With r²SCAN, we obtain for a neutral Sr-on-Ba antisite (next to 4 Ba and 4 Sr) in Ba5Sr4 [I4/mmm] (27-atom cell) a density of states N(E) averaged over approximately EF ± 0.4 eV of 1.421 states/eV per atom.